DFT results

According to r²SCAN+rVV10//rev-vdW-DF2, the reaction H2* + Cl* → HCl* + H* on Rh(211) precovered with 5.6 Cl per nm² (1.07 nm² cell) (remark: the same calculation in rev-vdW-DF2 missed its lab check on clean surfaces' barriers; the slab's lower magnetic state isn't used) has a barrier height from the separately adsorbed reactants of 1.02 eV and a reverse activation energy relative to the separately adsorbed products of 0.89 eV. According to r²SCAN+rVV10//rev-vdW-DF2, the reaction Ir(EtCp)(cod)* + O* → Ir(cyclo[CCH2CH2CHCHCH2CH2CH])(EtCp)* + OH* on Ir(211) precovered with 7.7 O per nm² (1.82 nm² cell, cod: 1,5-cyclooctadiene) (remark: the same calculation in rev-vdW-DF2 missed its lab check on clean surfaces' barriers) has a barrier height from the separately adsorbed reactants of 1.47 eV. According to rev-vdW-DF2, the reaction Ni(tmeda)(C2H5)Cl* + H* → Ni(tmeda)Cl* + C2H6* on Al-terminated NiAl(100) (tmeda: tetramethylethylenediamine) (remark: this method missed its lab check; a bond is so stretched that an adsorbate may be little more than its pieces; a pose with a barely broken bond is lower; an earlier saddle may be higher; the top lies below the separated reactants or products) has a barrier height from the separately adsorbed reactants of -0.26 eV. According to r²SCAN+rVV10//rev-vdW-DF2, the reaction ZrI* + H* → Zr* + HI* on Si-terminated ZrSi2(021) (axes c < a < b) (remark: the same calculation in rev-vdW-DF2 missed its lab check; the path's real top is probably higher; probably too high; only an estimate, as no saddle converged) has a barrier height from the separately adsorbed reactants of 2.80 eV. At the RPBE//rev-vdW-DF2 level, the reaction Cu(dmap)2* + H* → Cu(dmap)* + Hdmap* on Al/Cu-terminated η2-CuAl(001) (axes b < c < a) (Hdmap: 1-dimethylamino-2-propanol, dmap: 1-dimethylamino-2-propoxide) shows a barrier height from the separately adsorbed reactants of 1.50 eV. According to r²SCAN+rVV10//rev-vdW-DF2, the reaction NiCp(NO)* + O* → Ni(NO)* + cyclo[CH(O)CHCHCHCH]* on Ni(111) (remark: the same calculation in rev-vdW-DF2 missed its lab check; the barrier may be too low, as DFT didn't follow the whole path; only an estimate, as no saddle converged) has a barrier height from the separately adsorbed reactants of 2.18 eV. According to RPBE//rev-vdW-DF2, the elementary step Si3H8(ads) + Cl(ads) → SiH3SiH2SiH2(ads) + HCl(ads) on NiSi(111) (Ni/Si termination) precovered with 6.9 Cl atoms/nm² (slab area 1.16 × 10⁻¹⁴ cm² per cell) (remark: an adsorbed state may be short-lived; the layer rearranges into a higher form than its reference, and a lower one may exist; the surface itself rearranges) has a barrier height from the separately adsorbed reactants of 1.39 eV. According to rev-vdW-DF2, the reaction Cu(hfac)(vtms)* + H* → Cu(vtms)* + Hhfac* on Al/Cu-terminated θ-CuAl2(101) (Hhfac: hexafluoroacetylacetone (enol), hfac: hexafluoroacetylacetonate, vtms: vinyltrimethylsilane, SiC5H12) (remark: this method missed its lab check; only an estimate, as no saddle converged) has a barrier height from the separately adsorbed reactants of 0.75 eV. At the r²SCAN+rVV10//rev-vdW-DF2 level, *AlCl3 + *NiCl2 → *AlCl4 + *NiCl on Al-terminated Ni2Al3(10-11) (remark: the same calculation in rev-vdW-DF2 missed its lab check) shows a barrier height from the separately adsorbed reactants of 1.23 eV. At the RPBE//rev-vdW-DF2 level, AlH3Cl* + ZrCl3* → ZrHCl3* + AlH2Cl* over Al-terminated ZrAl3(110) in the D0_23 structure shows a barrier height from the separately adsorbed reactants of 0.07 eV. At the RPBE//rev-vdW-DF2 level, the Langmuir–Hinshelwood step RuCl* + H* → Ru* + HCl* on the Al/Ru-terminated (110) face of RuAl (remark: the path's real top is probably higher; probably too high; only an estimate, as no saddle converged) shows a barrier height from the separately adsorbed reactants of 2.34 eV. According to rev-vdW-DF2, the reaction Ru(C6H6)(chd)* + O* → Ru(chd)* + cyclo[CH(O)CHCHCHCHCH]* on Ru(10-11) (chd: 1,3-cyclohexadiene) (remark: this method missed its lab check; only an estimate, as no saddle converged) has a barrier height from the separately adsorbed reactants of 1.07 eV.